According to DFT-r2SCAN, Ta3TiV2C6 (P3m1) has a unit-cell edge length a of 3.080 angstrom and a c lattice constant of 14.97 angstrom.

At the DFT-r2SCAN level, tin at the gallium position (SnGa) in WRu2Ga (P4/mmm) (1 of 8 replaced) shows a unit-cell edge length a of 2.981 angstrom, a c lattice constant of 6.411 angstrom, an average of the 8 shortest interatomic distances from the doping site of 2.641 angstrom and a ΔV_atom/V_atom of 1.305 %.

According to DFT-r2SCAN, TaNbWAl9 (Fmm2) has a unit-cell edge length a of 5.403 angstrom, a lattice parameter b of 8.438 angstrom and a c lattice constant of 16.21 angstrom.

At the DFT-r2SCAN level, Heusler MgNi2In (Fm-3m) shows a unit-cell edge length a of 6.118 angstrom, a D_calc of 7.441 g/cc, an average nearest-neighbor distance of 2.649 angstrom and a minimum distance between any two atoms of 2.649 angstrom. Experiment gives it a = 6.167 Å (Cu2MnAl type).

According to DFT-r2SCAN, lithium at the gallium position (LiGa) (9-fold site) in Nb5Ga4 (P6_3/mcm) (1 of 16 replaced) has a unit-cell edge length a of 7.949 angstrom, a c lattice constant of 5.430 angstrom, an average of the 9 shortest interatomic distances from the doping site of 2.802 angstrom and a ΔV_atom/V_atom of -0.208 %.

According to DFT-r2SCAN, selenium at the arsenic position (SeAs) (site 4 of 5) in ordered In0.2Ga0.8As (Cm) (1 of 15 replaced) has a unit-cell edge length a of 13.53 angstrom, a lattice parameter b of 4.103 angstrom, a c lattice constant of 9.999 angstrom, an average of the 4 shortest interatomic distances from the doping site of 2.615 angstrom and a ΔV_atom/V_atom of 1.753 %.

At the DFT-r2SCAN level, manganese at the tungsten position (MnW) (site 1 of 2) in Ta3W2Mo2P7 (P3m1) (1 of 6 replaced) shows a unit-cell edge length a of 3.263 angstrom, a c lattice constant of 22.61 angstrom, an average of the 6 shortest interatomic distances from the doping site of 2.389 angstrom and a ΔV_atom/V_atom of -0.721 %.

At the r2SCAN+D3(BJ) level, NbMoSe2Te2 (Cm) shows a unit-cell edge length a of 13.26 angstrom, a lattice parameter b of 3.511 angstrom, a c lattice constant of 6.081 angstrom, a D_calc of 7.142 g/cc, an average nearest-neighbor distance of 2.610 angstrom and a lattice angle β of the conventional cell of 98.73 °.

According to DFT-r2SCAN, arsenic at the silicon position (AsSi) (site 3 of 5) in NbW4Si10 (I4/mmm) (As doping level: 5%) has a unit-cell edge length a of 3.233 angstrom, a c lattice constant of 39.46 angstrom, an average of the 10 shortest interatomic distances from the doping site of 2.652 angstrom and a ΔV_atom/V_atom of 0.792 %.

At the DFT-r2SCAN level, Ti2C (I4_1/amd) shows a unit-cell edge length a of 6.106 angstrom and a c lattice constant of 8.618 angstrom.

At the r2SCAN+D3(BJ) level, phosphorus at the selenium position (PSe) (site 2 of 5) in ordered HfS0.6SeTe0.4 (P3m1) (1 of 15 replaced) shows a unit-cell edge length a of 3.740 angstrom, a c lattice constant of 31.27 angstrom, an average of the 3 shortest interatomic distances from the doping site of 2.496 angstrom and a ΔV_atom/V_atom of -0.454 %.

According to DFT-PBEsol, Ca3RhZn3 (P-1) has a unit-cell edge length a of 4.130 angstrom, a lattice parameter b of 5.736 angstrom and a c lattice constant of 14.54 angstrom.

According to DFT-r2SCAN, Mg substituting for Ga (site 1 of 3) in FeGa (R-3m) (1 in 13) has a unit-cell edge length a of 12.54 angstrom, a c lattice constant of 7.702 angstrom, an average of the 12 shortest interatomic distances from the doping site of 2.561 angstrom and a ΔV_atom/V_atom of 1.191 %.

According to DFT-r2SCAN, gold at the platinum position (AuPt) in K3PtH5 (P4/mbm) (1 of 4 replaced) has a unit-cell edge length a of 7.488 angstrom, a c lattice constant of 5.670 angstrom, an average of the 4 shortest interatomic distances from the doping site of 1.625 angstrom and a ΔV_atom/V_atom of 2.912 %.

At the r2SCAN+D3(BJ) level, BaBi4O6Br2 (I4/mmm) shows a unit-cell edge length a of 3.965 angstrom and a c lattice constant of 32.47 angstrom.

According to DFT-r2SCAN, Zr4CN3 (P4/mmm) has a unit-cell edge length a of 3.264 angstrom and a c lattice constant of 9.245 angstrom.

At the DFT-r2SCAN level, CuIn2AsS2 (I-4m2) shows a unit-cell edge length a of 4.100 angstrom and a c lattice constant of 16.82 angstrom.

According to DFT-r2SCAN, Ba2Mg6In (C2/m) has a unit-cell edge length a of 10.78 angstrom, a lattice parameter b of 6.943 angstrom and a c lattice constant of 7.358 angstrom.

At the DFT-HSE06 level, BaAu2SiSe4 (I222) shows a unit-cell edge length a of 6.602 angstrom, a lattice parameter b of 8.189 angstrom, a c lattice constant of 8.330 angstrom, a D_calc of 6.454 g/cc, an average nearest-neighbor distance of 2.470 angstrom and a minimum distance between any two atoms of 2.296 angstrom.

According to DFT-r2SCAN, bismuth at the tellurium position (BiTe) in BeCu2SnTe4 (I-4) (1 of 16 replaced) has a unit-cell edge length a of 6.010 angstrom, a c lattice constant of 12.03 angstrom, an average of the 4 shortest interatomic distances from the doping site of 2.666 angstrom and a ΔV_atom/V_atom of 0.313 %.

According to DFT-r2SCAN, niobium at the zirconium position (NbZr) in AlB2-type ZrB2 (1 of 8 replaced) has a unit-cell edge length a of 3.158 angstrom, a c lattice constant of 3.522 angstrom, an average of the 12 shortest interatomic distances from the doping site of 2.518 angstrom and a ΔV_atom/V_atom of -1.429 %.

At the DFT-PBEsol level, C15 TaV2 shows a unit-cell edge length a of 7.050 angstrom. In experiments on it, a = 7.16 Å (MgCu2 type, neutron diffraction).

According to DFT-r2SCAN, NbPtGe (P2_1/m) has a unit-cell edge length a of 6.659 angstrom, a lattice parameter b of 3.848 angstrom, a c lattice constant of 11.33 angstrom, a D_calc of 12.38 g/cc, an average nearest-neighbor distance of 2.536 angstrom and a lattice angle β of the conventional cell of 90.24 °.

According to DFT-r2SCAN, RuPdNi2B2 (Fmm2) has a unit-cell edge length a of 4.492 angstrom, a lattice parameter b of 7.341 angstrom, a c lattice constant of 7.354 angstrom, a D_calc of 9.490 g/cc, an average nearest-neighbor distance of 2.202 angstrom and a mean Ru–neighbor distance (15 nearest neighbors) of 2.586 angstrom.